According to SevenNet-0 (machine-learned potential), MnFe (P4/mmm) has a volume of 10.5 Å³ per atom. At the PBE level, In3 P2 Sb1 (Imm2) shows a volume of 29.5 Å³ per atom. At the r²SCAN level, Co2 Hf1 Pt1 Si4 (Pm) shows a DOS near E_F (about ±0.2 eV) of 0.408 states/eV per atom. At the MACE-MPA-0 (machine-learned potential) level, Al2 O6 Sc1 Y1 (P-3m1) shows a G_Hill of 85.92 GPa, a VRH Young's modulus of 221.3 GPa, a c11 of 252.6 GPa, a c12 of 121.0 GPa, a c13 of 138.4 GPa and a c33 of 263.7 GPa. According to PBEsol, Al1 Ba1 Si1 (P-6m2) (-1.5% isotropic strain within the (0001) plane) has a lowest q = 0 optical phonon frequency ν_opt (minus sign if imaginary) of 109.6 cm⁻¹. According to LDA, KAgIn2Te4 (I-4) has a calculated smallest direct gap of 0.311 eV. According to GW (G₀W₀@PBE), H (Cmmm) has a calculated bandgap of 14.59 eV. As measured, H2 (solid, P63/mmc) has a band gap of 15.0 eV (solid molecular hydrogen). At the PBE+U level, Ba3 F2 Fe2 O5 (I4/mmm) shows an E_form of -2.83 eV atom⁻¹.